First-principles data

[DFT-PBEsol] ZnSiO3 (R32), neutral O vacancy (2-fold site), 40-atom cell, from the pure elements: formation energy = 6.0 eV